Simulation summary

the reaction TaClBr(g) + e⁻ → TaBr⁺(g) + Cl(g) + 2e⁻ was studied in B2GP-PLYP-D3(BJ)//ωB97X-D3(BJ) (remark: not checked against measurements; a ground state's spin is unsure), where its thermochemical threshold at 0 K equals 12.48 eV.
the dissociative (e,2e) ionization of gas-phase Ru(CO)₂(NH₃) to NH₃⁺ and neutral Ru(CO)₂ was studied in B2GP-PLYP-D3(BJ)//ωB97X-D3(BJ) (remark: not checked against measurements), where its thermochemical threshold at 0 K equals 11.60 eV.
Within ωB97M-V//ωB97X-D3(BJ), the electron-induced heterolytic cleavage CoI(CO)₂ → Co(CO)₂⁺ + I⁻ in the gas phase (remark: not checked against measurements) is found to have a thermochemical threshold at 0 K of 6.47 eV.
the gas-phase ion-pair formation e⁻ + RhF2Cl → RhF2⁺ + Cl⁻ + e⁻ was studied in PBE0-D3(BJ)//ωB97X-D3(BJ) (remark: not checked against measurements), where its thermochemical threshold at 0 K equals 9.26 eV.
Within ωB97M-V//ωB97X-D3(BJ), the gas-phase dissociative ionization e⁻ + SiMe2(NHtBu) → SiMe(NHtBu) + CH3⁺ + 2 e⁻ (remark: not checked against measurements) is found to have a thermochemical threshold at 0 K of 11.65 eV.
ion-pair production in the gas phase (e + GeCl(NH₂) → GeCl⁺ + NH₂⁻ + e) was studied in ωB97M-V//ωB97X-D3(BJ) (remark: not checked against measurements), where its thermochemical threshold at 0 K equals 10.39 eV.
Within PBE0-D3(BJ)//ωB97X-D3(BJ), the gas-phase dissociative ionization e⁻ + GaCl2(Me-amd) → GaCl(Me-amd)⁺ + Cl + 2 e⁻ (Me-amd: N,N'-dimethylacetamidinato) (remark: not checked against measurements) is found to have a thermochemical threshold at 0 K of 10.51 eV.
the gas-phase dissociative electron attachment e⁻ + GeCl3Br → GeCl2Br⁻ + Cl was studied in r2SCAN-D4//ωB97X-D3(BJ) (remark: not checked against measurements), where its thermochemical threshold at 0 K equals -0.08 eV.
the gas-phase dissociative ionization e⁻ + BMeEt → BMe⁺ + C2H5 + 2 e⁻ was studied in r2SCAN-D4//ωB97X-D3(BJ) (remark: not checked against measurements), where its thermochemical threshold at 0 K equals 11.60 eV.
Within B2GP-PLYP-D3(BJ)//ωB97X-D3(BJ), the gas-phase dissociative ionization e⁻ + GaH(NMe3) → GaH⁺ + NMe3 + 2 e⁻ (remark: not checked against measurements) is found to have a thermochemical threshold at 0 K of 9.01 eV.
Within r2SCAN-D4//ωB97X-D3(BJ), the gas-phase ion-pair formation e⁻ + GeH2(NCMe) → GeH(NCMe)⁺ + H⁻ + e⁻ (NCMe: acetonitrile) (remark: not checked against measurements) is found to have a thermochemical threshold at 0 K of 8.43 eV.
Within B2GP-PLYP-D3(BJ)//ωB97X-D3(BJ), the gas-phase dissociative electron attachment e⁻ + ZnMe(SiCl3) → ZnMe + SiCl3⁻ (remark: not checked against measurements) is found to have a thermochemical threshold at 0 K of 0.23 eV.
the gas-phase dissociative ionization e⁻ + BF3(NHMe2) → BF3⁺ + HNMe2 + 2 e⁻ was studied in CCSD(T)//ωB97X-D3(BJ) (remark: not checked against measurements), where its thermochemical threshold at 0 K equals 16.85 eV.
Within PBE0-D3(BJ)//ωB97X-D3(BJ), the process AlF(NH₂)(g) + e⁻ → Al(NH₂)(g) + F⁺(g) + 2e⁻ (remark: not checked against measurements) is found to have a thermochemical threshold at 0 K of 22.32 eV.
Within r2SCAN-D4//ωB97X-D3(BJ), the gas-phase ion-pair formation e⁻ + InHFCl → InHF⁺ + Cl⁻ + e⁻ (remark: not checked against measurements) is found to have a thermochemical threshold at 0 K of 8.07 eV.
the gas-phase dissociative ionization e⁻ + GeMe3(SiMe3) → GeMe3⁺ + SiMe3 + 2 e⁻ was studied in r2SCAN-D4//ωB97X-D3(BJ) (remark: not checked against measurements), where its thermochemical threshold at 0 K equals 9.39 eV.